{"compound": "ordered Mg0.5Hg0.5SiP2", "space_group": "I-4", "method": "GLLB-SC", "effective mass of electrons [m₀]": 0.27}
{"compound": "NaIrSe2", "space_group": "R3m", "method": "DFT-PBEsol", "frequency of the lowest Γ-point optical mode (negative values denote imaginary frequencies) [cm⁻¹]": 103.6}
{"compound": "ordered In0.25Ga0.75P0.5Sb0.5", "space_group": "P3m1", "system": "(0001)-plane biaxial strain: -1.5%", "method": "DFT (r2SCAN)", "volume per atom [A^3/atom]": 25.2}
{"compound": "ordered YSc0.5In0.5N2", "space_group": "Pmm2", "system": "ε_[001] = -1.2%, uniaxial", "method": "DFT-PBEsol", "energy difference ΔE with respect to the unstrained lattice [meV per atom]": 1.905, "applied uniaxial stress (σ > 0 for tension) [GPa]": -3.763}